First-principles data

Compound	Space group	Case	Method	Longest Au bond length in the first coordination shell [Å]	out-of-plane strain normal to (001) [%]
Pd<sub>2</sub>Au<sub>3</sub>Ag	C2/m	(001)-plane biaxial strain: +1%	DFT (r2SCAN)	2.947	-1.018